Simulation summary

crystal, case, functional, remark, result
thermal ALD Ni from Ni(Me-amd)2 with successive CH3CH2I and H2 exposures on Ni(111), "doses: 10 Pa for 2 s then 100 Pa for 10 s then 100 Pa for 10 s, with 5 s purges, Me-amd: N,N'-dimethylacetamidinate", a mean-field microkinetic model on optB88-vdW//rev-vdW-DF2 (worse than guessing on published processes), "this model missed its lab check; the model has no sink for the precursor's carbon, so any that stays limits growth; self-limited growth", net Ni growth per cycle (300 °C) 0.76 atoms/nm²; net Ni growth per cycle (400 °C) 2.4 atoms/nm²
thermal Ni(PF3)4–SiH3Cl ALD of NiSi onto a NiSi(010) slab terminated by both Ni and Si (axes b < a < c), "doses: 10 Pa for 2 s then 100 Pa for 10 s, with 5 s purges", a mean-field microkinetic model on optB88-vdW//rev-vdW-DF2 (worse than guessing on published processes), "this model missed its lab check; no growth of NiSi; that may be false, as this functional puts deposition too far uphill", net Ni growth per cycle (100 °C) 0.00 atoms/nm²; net Si growth per cycle (100 °C) 0.00 atoms/nm²; net Ni growth per cycle (200 °C) 0.00 atoms/nm²; net Si growth per cycle (200 °C) 0.00 atoms/nm²; net Ni growth per cycle (300 °C) 0.00 atoms/nm²; net Si growth per cycle (300 °C) 0.00 atoms/nm²